2H delafossite CuInO2 by HSE06 → calculated band gap 1.7 eV
ZrGeSi [I41/amd], (001) face by r2SCAN → surface energy 1.8 J/m2
CdIn2Se4 [P-42m] by r2SCAN+rVV10 → density 5.45 g/cm³, energy above competing phases -22 meV/atom, cohesive energy 3.19 eV/atom; vs observed: density = 5.54 g/cm³ (direct experimental density, not x-ray)
Sc2ON [I41/amd] by PBEsol → bulk modulus 203 GPa
niobium vanadium oxide (NbVO5) [P4/n] by r2SCAN+rVV10 → bulk modulus 51 GPa
Sc4Zr3Pt8 [Pm-3m] by r2SCAN → density 11.95 g/cm³, cohesive energy 6.31 eV/atom, states at Fermi level 0.617 per eV per atom
Zr-Ta-Ga compound Zr2TaGa [Fm-3m], (210) face by r2SCAN → surface energy 1.9 J/m2
indium aluminum antimonide (In7AlSb8) [F-43m] by r2SCAN+rVV10 → calculated band gap 0.3 eV
Ti10O19 [P-1] by r2SCAN → density 4.27 g/cm³, energy above competing phases 5 meV/atom, cohesive energy 6.77 eV/atom, states at Fermi level 0.24 per eV per atom; vs observed: Ti10O19 (phase not stated): cohesive energy = 6.5508 eV per atom (0 K)
Pd-Pt-In-Al compound Pd4PtIn2Al [Pbam] by r2SCAN+rVV10 → bulk modulus 170 GPa
Nb-Pt-Al compound NbPtAl [P63/mmc], (10-10) face by r2SCAN → work function 5.1 eV
indium aluminum phosphide (In7AlP8) [F-43m] by the study of doping limits (r2SCAN+rVV10, against HSE06's band edges) → n-type doping limit below the conduction-band bottom -0.54 eV, p-type doping limit above the valence-band top -0.21 eV, lower doping limit -0.54 eV